DFT results

Compound	Space group	Method	Elastic-constant Debye temperature T_D [K]
Ag2SnGeTe4	Fmm2	DFT (PBEsol)	150.4